Crystal; Case; Functional; Remark; Result
gas-phase reaction Cu(mmp)2 → Cu(mmp) + mmp; mmp: 1-methoxy-2-methyl-2-propoxo; r2SCAN-D4//PBE0-D3(BJ); not checked against measurements; bond strength as the dissociation enthalpy at T = 298 K 340.9 kJ/mol
gas-phase reaction BCl(OiPr)2 → B(OiPr)2 + Cl; -; ωB97M(2)//PBE0-D3(BJ); not checked against measurements; bond strength as the dissociation enthalpy at T = 298 K 516.3 kJ/mol
gas-phase reaction ZrCl3(OPh) → ZrCl3 + OPh; -; CCSD(T)//PBE0-D3(BJ); not checked against measurements; bond strength as the dissociation enthalpy at T = 298 K 414.9 kJ/mol
gas-phase reaction CrCl3 → CrCl2 + Cl; -; ωB97M(2)//PBE0-D3(BJ); -; bond strength as the dissociation enthalpy at T = 298 K 294.4 kJ/mol
gas-phase reaction Si(iBu)(OMe)3 → Si(OMe)3 + iBu; -; PBE0-D3(BJ); -; "bond strength as the dissociation enthalpy at T = 298 K 376.2 kJ/mol; reaction entropy at a temperature of 298 K and a pressure of 1 bar 207 J/(mol K)"
gas-phase reaction CrCl4 → CrCl3 + Cl; -; ωB97M-V//PBE0-D3(BJ); -; "bond strength as the dissociation enthalpy at T = 298 K 221.8 kJ/mol; reaction free energy at 298 K and 1 bar 178 kJ/mol; reaction free energy at 500 K and 1 bar 149 kJ/mol; reaction free energy at 700 K and 1 bar 121 kJ/mol"
gas-phase reaction AlMe2 → AlMe + Me; -; ωB97M-V//PBE0-D3(BJ); not checked against measurements; "bond strength as the dissociation enthalpy at T = 298 K 176.3 kJ/mol; reaction free energy at 298 K and 1 bar 140 kJ/mol; reaction free energy at 500 K and 1 bar 113 kJ/mol; reaction free energy at 700 K and 1 bar 86 kJ/mol"
gas-phase reaction Ti(SiH3)(OMe)3 → Ti(SiH3)(OMe)2 + OMe; -; PBE0-D3(BJ); not checked against measurements; "bond strength as the dissociation enthalpy at T = 298 K 406.7 kJ/mol; reaction entropy at a temperature of 298 K and a pressure of 1 bar 185 J/(mol K)"
gas-phase reaction LaBr → La + Br; -; CCSD(T)//PBE0-D3(BJ); "not checked against measurements; a ground state's spin is unsure; spin-orbit coupling is treated only roughly"; bond strength as the dissociation enthalpy at T = 298 K 426.7 kJ/mol
gas-phase reaction Al(NH2)2(NMe2) → Al(NH2)(NMe2) + NH2; -; CCSD(T)//PBE0-D3(BJ); not checked against measurements; bond strength as the dissociation enthalpy at T = 298 K 444.9 kJ/mol
gas-phase reaction Mg(acac)2(PMe3) → Mg(acac)2 + PMe3; acac: acetylacetonato; ωB97M-V//PBE0-D3(BJ); not checked against measurements; "bond strength as the dissociation enthalpy at T = 298 K 36.2 kJ/mol; reaction free energy at 298 K and 1 bar -5 kJ/mol; reaction free energy at 500 K and 1 bar -36 kJ/mol; reaction free energy at 700 K and 1 bar -68 kJ/mol"
gas-phase reaction Pd(MeCp)(allyl) → Pd(MeCp) + allyl; -; r2SCAN-D4//PBE0-D3(BJ); not checked against measurements; bond strength as the dissociation enthalpy at T = 298 K 307.2 kJ/mol
gas-phase reaction ZnMe(OMe) → Zn(OMe) + Me; -; ωB97M(2)//PBE0-D3(BJ); the same calculation in ωB97M-V missed its lab check; bond strength as the dissociation enthalpy at T = 298 K 320.3 kJ/mol
gas-phase reaction AgCl(PH3) → AgCl + PH3; -; r2SCAN-D4//PBE0-D3(BJ); not checked against measurements; bond strength as the dissociation enthalpy at T = 298 K 147.0 kJ/mol
gas-phase reaction Si(NCO)(NMe2)3 → Si(NMe2)3 + NCO; -; ωB97M-V//PBE0-D3(BJ); not checked against measurements; "bond strength as the dissociation enthalpy at T = 298 K 536.5 kJ/mol; reaction free energy at 298 K and 1 bar 483 kJ/mol; reaction free energy at 500 K and 1 bar 446 kJ/mol; reaction free energy at 700 K and 1 bar 408 kJ/mol"
the gas-phase reaction ZnCl2(OH2) → ZnCl2 + H2O; -; PBE0-D3(BJ); not checked against measurements; "bond strength as the dissociation enthalpy at T = 298 K 52.6 kJ/mol; reaction entropy at a temperature of 298 K and a pressure of 1 bar 104 J/(mol K)"
gas-phase reaction WOF4(NCMe) → WOF4 + MeCN; NCMe: acetonitrile; ωB97M(2)//PBE0-D3(BJ); this method missed its lab check; bond strength as the dissociation enthalpy at T = 298 K 77.6 kJ/mol
gas-phase reaction SnF4(thf) → SnF4 + THF; thf: tetrahydrofuran; ωB97M(2)//PBE0-D3(BJ); not checked against measurements; bond strength as the dissociation enthalpy at T = 298 K 101.2 kJ/mol
gas-phase reaction MoCl2(OiPr)3 → MoCl(OiPr)3 + Cl; -; ωB97M-V//PBE0-D3(BJ); -; "bond strength as the dissociation enthalpy at T = 298 K 276.3 kJ/mol; reaction free energy at 298 K and 1 bar 236 kJ/mol; reaction free energy at 500 K and 1 bar 209 kJ/mol; reaction free energy at 700 K and 1 bar 182 kJ/mol"
gas-phase reaction GeCl(NH2)3 → Ge(NH2)3 + Cl; -; ωB97M-V//PBE0-D3(BJ); -; "bond strength as the dissociation enthalpy at T = 298 K 414.9 kJ/mol; reaction free energy at 298 K and 1 bar 376 kJ/mol; reaction free energy at 500 K and 1 bar 348 kJ/mol; reaction free energy at 700 K and 1 bar 320 kJ/mol"
gas-phase reaction MgCp(SH) → MgCp + SH; -; CCSD(T)//PBE0-D3(BJ); not checked against measurements; bond strength as the dissociation enthalpy at T = 298 K 353.3 kJ/mol
gas-phase reaction CrO2Cl2 → CrOCl2 + O; -; r2SCAN-D4//PBE0-D3(BJ); not checked against measurements; bond strength as the dissociation enthalpy at T = 298 K 455.2 kJ/mol
gas-phase reaction ReCp(CO)2(PH3) → ReCp(CO)2 + PH3; -; ωB97M(2)//PBE0-D3(BJ); not checked against measurements; bond strength as the dissociation enthalpy at T = 298 K 244.4 kJ/mol
gas-phase reaction W(CO)5(NCMe) → W(CO)5 + MeCN; NCMe: acetonitrile; ωB97M(2)//PBE0-D3(BJ); this method missed its lab check; bond strength as the dissociation enthalpy at T = 298 K 150.6 kJ/mol
gas-phase reaction InMe2(CH2Ph) → InMe2 + CH2Ph; -; PBE0-D3(BJ); not checked against measurements; "bond strength as the dissociation enthalpy at T = 298 K 207.6 kJ/mol; reaction entropy at a temperature of 298 K and a pressure of 1 bar 177 J/(mol K)"
gas-phase reaction ZrEt(NMe2)3 → ZrEt(NMe2)2 + NMe2; -; r2SCAN-D4//PBE0-D3(BJ); not checked against measurements; bond strength as the dissociation enthalpy at T = 298 K 350.2 kJ/mol
gas-phase reaction SiCl3Br → SiCl2Br + Cl; -; PBE0-D3(BJ); -; "bond strength as the dissociation enthalpy at T = 298 K 437.6 kJ/mol; reaction entropy at a temperature of 298 K and a pressure of 1 bar 151 J/(mol K)"
gas-phase reaction TiI2 → TiI + I; -; r2SCAN-D4//PBE0-D3(BJ); -; bond strength as the dissociation enthalpy at T = 298 K 338.0 kJ/mol
the gas-phase reaction GaMe2Cl → GaMe2 + Cl; -; ωB97M-V//PBE0-D3(BJ); not checked against measurements; "bond strength as the dissociation enthalpy at T = 298 K 458.7 kJ/mol; reaction free energy at 298 K and 1 bar 419 kJ/mol; reaction free energy at 500 K and 1 bar 392 kJ/mol; reaction free energy at 700 K and 1 bar 365 kJ/mol"
the gas-phase reaction Pt(dmamp)2 → Pt(dmamp) + dmamp; dmamp: 1-dimethylamino-2-methyl-2-propoxo; r2SCAN-D4//PBE0-D3(BJ); not checked against measurements; bond strength as the dissociation enthalpy at T = 298 K 488.5 kJ/mol
the gas-phase reaction LaCl3(OH2) → LaCl3 + H2O; -; r2SCAN-D4//PBE0-D3(BJ); not checked against measurements; bond strength as the dissociation enthalpy at T = 298 K 92.0 kJ/mol
the gas-phase reaction GeCl(OH)3 → Ge(OH)3 + Cl; -; CCSD(T)//PBE0-D3(BJ); -; bond strength as the dissociation enthalpy at T = 298 K 405.2 kJ/mol